First-principles data

When YbNa3F7 (#8) is calculated with DFT-r2SCAN, the sizes of spin moments (with spin-orbit coupling, Yb) is 1.23 μB and the net spin moment (with spin-orbit coupling) is 1.91 μB per formula unit.
When PuLiRbBr5 (#15) is calculated with r²SCAN+U, the sizes of spin moments (with spin-orbit coupling, Pu) is 4.66 μB and the net spin moment (with spin-orbit coupling) is 4.86 μB per formula unit.
When CuMnInTe3 (Cm) is calculated with r²SCAN+rVV10, the sizes of spin moments (with spin-orbit coupling, Mn) is 4.30 μB.
When AuPt4Ni (#123) is calculated with DFT-r2SCAN, the sizes of spin moments (with spin-orbit coupling, Ni) is 1.04 μB and the net spin moment (with spin-orbit coupling) is 1.79 μB per formula unit.
We ran DFT-r2SCAN on IrYBa2O6 (#225) and found that its sizes of spin moments (with spin-orbit coupling, Ir) is 0.75 μB and its net spin moment (with spin-orbit coupling) is 1.76 μB per formula unit.
We ran r²SCAN+U+rVV10 on MnCd2CsI8 (#2) and found that its sizes of spin moments (with spin-orbit coupling, Mn) is 4.33 μB and its net spin moment (with spin-orbit coupling) is 4.08 μB per formula unit.
We ran DFT-r2SCAN on Pd5MnSb (#123) and found that its sizes of spin moments (with spin-orbit coupling, Mn) is 4.24 μB and its net spin moment (with spin-orbit coupling) is 4.55 μB per formula unit.
We ran DFT-r2SCAN on TlSrLaCuO5 (P4mm) and found that its sizes of spin moments (with spin-orbit coupling, Cu) is 0.49 μB.
We ran r²SCAN+rVV10 on PaHSeBr (#160) and found that its sizes of spin moments (with spin-orbit coupling, Pa) is 0.68 μB and its net spin moment (with spin-orbit coupling) is 0.94 μB per formula unit.
When Co2BiF9 (#5) is calculated with r²SCAN+U, the sizes of spin moments (with spin-orbit coupling, Co) is 3.10 μB.
We ran DFT-r2SCAN on Cu2HfMg (#123) and found that its sizes of spin moments (with spin-orbit coupling, Hf) is 0.15 μB and its net spin moment (with spin-orbit coupling) is 0.33 μB per formula unit.
We ran r²SCAN+U on HfFeLi4O6 (#5) and found that its sizes of spin moments (with spin-orbit coupling, Fe) is 3.34 μB.